At the r2SCAN level, an O atom (bonded to 1 In, 1 Ga and 1 Zn; 3.92 Å from the defect) at interstitial H (charge -1; as H on metal; nearest metals Ga at 1.6 Å, Zn at 2.0 Å, Ga at 2.6 Å, Zn at 3.1 Å and In at 3.2 Å) in amorphous InGaZnO4 of low density (5.53 g/cm³) (remark: such values missed their lab check; a learned potential made the glass; usually not the lowest form at this charge) shows a ¹⁷O QCC (C_Q) of 4.90 MHz and an asymmetry η_Q of the quadrupole coupling tensor of 0.31.